Simulation summary

When langasite-type NbFe$_3$Sr$_3$Si$_2$O$_{14}$ is calculated with r2SCAN+U, the formation energy per atom is -2.8 eV per atom.
We ran rev-vdW-DF2 on h-W$_2$N$_3$ and found that its formation energy per atom is -0.2 eV per atom.
When Ni2SiAs (Pmn21) is calculated with DFT (r2SCAN), the formation energy per atom is -0.3 eV per atom.
When rhombohedral In$_2$AgNaSe$_4$ (R$\bar{3}$m) is calculated with DFT (r2SCAN), the formation energy per atom is -0.7 eV per atom.
When trigonal AlSiCN (P3m1) is calculated with r2SCAN+U, the formation energy per atom is -0.9 eV per atom.
When orthorhombic SnO$_2$ (Pbca) is calculated with HSE06+D3, the formation energy per atom is -1.7 eV per atom. Measurements on SnO2 (tetragonal, P42/mnm) find a formation enthalpy of -580.7 kJ/mol (298 K).
When tetragonal Cd$_7$Ag$_4$La (I4$_1$/a) is calculated with DFT (r2SCAN), the formation energy per atom is -0.2 eV per atom.
When trigonal Zn$_2$Ca$_4$Te$_3$ (P$\bar{3}$m1) is calculated with vdW-DF-cx, the formation energy per atom is -1.2 eV per atom.
We ran DFT (r2SCAN) on rhombohedral NiBaF$_6$ (R$\bar{3}$m) and found that its formation energy per atom is -2.8 eV per atom.
We ran r2SCAN+rVV10 on trigonal Nb$_2$O$_3$F$_3$ (P$\bar{3}$m1) and found that its formation energy per atom is -3.1 eV per atom.
When hexagonal AlBeY (P$\bar{6}$m2) is calculated with DFT (PBEsol), the formation energy per atom is -0.3 eV per atom.
We ran r2SCAN+U on Sr2Y4Cu2Fe2O13 (C2/c) and found that its formation energy per atom is -2.8 eV per atom.
When orthorhombic ZnHgAsI (Pna2$_1$) is calculated with r2SCAN+rVV10, the formation energy per atom is -0.3 eV per atom.
When TlAu3S2 (P-3m1) is calculated with DFT (PBEsol), the formation energy per atom is -0.1 eV per atom.
We ran r2SCAN+rVV10 on trigonal Ga$_2$HgSi$_6$S$_2$ (P$\bar{3}$m1) and found that its formation energy per atom is -0.2 eV per atom.
We ran DFT (r2SCAN) on rhombohedral Pb$_6$TeO$_{12}$ (R3) and found that its formation energy per atom is -1.1 eV per atom.